[r2SCAN with semicore states] a-InGaZnO4 (cooling rate 270 K/ps), O atom (bonded to 2 In and 1 Zn at 1.94 to 2.07 Å), defect-free, quenched sample 5 (remark: such values missed their lab check; a learned potential made the glass): nuclear quadrupole coupling constant C_Q of ¹⁷O = 3.74 MHz
[r2SCAN] a-In–Ga–Zn–O with cation ratio In:Ga:Zn = 10:1:1, O atom (bonded to 3 In and 1 Zn; 3.20 Å from the defect) at an O vacancy (charge +2; the missing O was bonded to 3 In; nearest metals In at 1.9 Å, In at 2.2 Å, In at 2.6 Å, In at 3.5 Å and In at 3.7 Å) (remark: such values missed their lab check; a learned potential made the glass; the structure isn't a minimum in HSE06; includes a lasting rearrangement of the glass): nuclear quadrupole coupling constant C_Q of ¹⁷O = -2.97 MHz, asymmetry parameter of the nuclear quadrupole interaction = 0.76
[r2SCAN] a-In–Ga–Zn–O with cation ratio In:Ga:Zn = 3:1:2, O atom (bonded to 1 In, 2 Ga and 1 Zn; 2.69 Å from the defect) at interstitial H (charge -1; as H on metal; nearest metals Zn at 1.7 Å, In at 1.9 Å, In at 2.8 Å, Zn at 3.0 Å and Zn at 3.2 Å) (remark: such values missed their lab check; a learned potential made the glass; usually not the lowest form at this charge; includes a lasting rearrangement of the glass): nuclear quadrupole coupling constant C_Q of ¹⁷O = -3.32 MHz, asymmetry parameter of the nuclear quadrupole interaction = 0.59
[HSE06 on r2SCAN geometries] amorphous In-Ga-Zn oxide (In:Ga:Zn = 2:2:1), O atom (of a hydroxyl; neighbours In at 2.16 Å (which has 5 O), In at 2.24 Å (6 O), In at 2.30 Å (6 O); H at 1.020 Å; 1.02 Å from the defect) at interstitial H (charge +1; as a hydroxyl; nearest metals In at 2.3 Å, In at 2.6 Å, In at 2.7 Å, In at 2.7 Å and Ga at 3.0 Å) (remark: such values missed their lab check; a learned potential made the glass; includes a lasting rearrangement of the glass; the sign means little, as η is near 1): nuclear quadrupole coupling constant C_Q of ¹⁷O = 2.83 MHz, asymmetry parameter of the nuclear quadrupole interaction = 0.66
[r2SCAN] a-In–Ga–Zn–O with cation ratio In:Ga:Zn = 1:3:6, O atom (bonded to 2 Ga and 2 Zn; 3.00 Å from the defect) at an O vacancy (charge 0; the missing O was bonded to 1 In, 2 Ga and 1 Zn; nearest metals Ga at 1.6 Å, Ga at 1.7 Å, Zn at 1.8 Å, In at 2.8 Å and Ga at 3.2 Å) (remark: such values missed their lab check; a learned potential made the glass): nuclear quadrupole coupling constant C_Q of ¹⁷O = 2.74 MHz, asymmetry parameter of the nuclear quadrupole interaction = 0.83